crystal & case & theory & remark & B 1s BE shift, initial-state part (reference: B bonded to 3 Cl in gas-phase BCl$_{3}$) [eV] \\
\hline
bare 4H-SiC(11-20) & B atom (in BCl2; bonded to 2 Cl, and to C of the surface) of reacted BCl3 (split into BCl2 (on C and Si) and Cl (on Si)), coverage 0.93 per nm² & r2SCAN ΔSCF on r2SCAN+rVV10 geometries & not checked against measurements; other products may be lower & 0.02 \\